DFT results

| formula | system | functional | remark | result |
|---|---|---|---|---|
| aqueous reaction HF + H15FOSi10 (SMILES O[Si]1(F)[SiH]2[SiH2][SiH]3[SiH2][SiH]([SiH2]2)[SiH2][SiH]1[SiH2]3) → H16F2OSi10 (SMILES O[Si](F)(F)[SiH]1[SiH2][SiH]2[SiH2][SiH2][SiH2][SiH]([SiH2]2)[SiH2]1) | undissociated molecules at 1 mol/L in pure water, no explicit solvent | PBE0-D3(BJ)/SMD//B3LYP-D4 | checked against only a few measurements; the continuum hydrates HF too weakly | Gibbs energy of reaction at 25 °C -87.8 kJ/mol |
| reaction HF + GeHF2(SiH3) → GeHF3 + SiH4 in aqueous solution | undissociated molecules at 1 mol/L in pure water, no explicit solvent | LC-ωPBE-D3(BJ)/SMD//B3LYP-D4 | checked against only a few measurements; the continuum hydrates HF too weakly | Gibbs energy of reaction at 25 °C -40.2 kJ/mol |
| the aqueous reaction H2O2 + SiH2(OH)(SiH2OH) → H2O + SiH2(OH)(OSiH2OH) | undissociated molecules at 1 mol/L in pure water, no explicit solvent | r2SCAN-D4/SMD//B3LYP-D4 | checked against only a few measurements | Gibbs energy of reaction at 25 °C -560.0 kJ/mol |
| aqueous reaction Si(OH)(NH2)2(N(SiH3)2) + H3PO4 → Si(OH)(NH2)2(OP(O)(OH)2) + SiH3(NHSiH3) | undissociated molecules at 1 mol/L in pure water, no explicit solvent | DLPNO-CCSD(T)/CBS//B3LYP-D4 plus ωB97M-V/SMD solvation | checked against only a few measurements | Gibbs energy of reaction at 25 °C -63.5 kJ/mol |
| reaction H2O2 + Ge(OH)3(OSiH3) → Ge(OH)3(OOH) + SiH3(OH) in aqueous solution | undissociated molecules at 1 mol/L in pure water, no explicit solvent | ωB97M-V/SMD//B3LYP-D4 | checked against only a few measurements | Gibbs energy of reaction at 25 °C 21.6 kJ/mol; electronic energy of reaction 23.6 kJ/mol |
| the aqueous reaction CH3C(O)OOH + Si(OH)(GeH3)2(SiH3) → CH3COOH + Si(OH)(GeH3)2(OSiH3) | undissociated molecules at 1 mol/L in pure water, no explicit solvent | ωB97M-V/C-PCM//B3LYP-D4 | checked against only a few measurements | Gibbs energy of reaction at 25 °C -522.7 kJ/mol |
| reaction H2O2 + GaCl2(PH2)(H2O) → H2O + GaCl2(OPH2)(H2O) in aqueous solution | undissociated molecules at 1 mol/L in pure water, no explicit solvent | LC-ωPBE-D3(BJ)/SMD//B3LYP-D4 | checked against only a few measurements | Gibbs energy of reaction at 25 °C -326.7 kJ/mol |
| reaction NH2OH + Si(OH)3(NH2) → NH3 + Si(OH)3(ONH2) in aqueous solution | undissociated molecules at 1 mol/L in pure water, no explicit solvent | r2SCAN-D4/SMD//B3LYP-D4 | checked against only a few measurements | Gibbs energy of reaction at 25 °C -33.4 kJ/mol |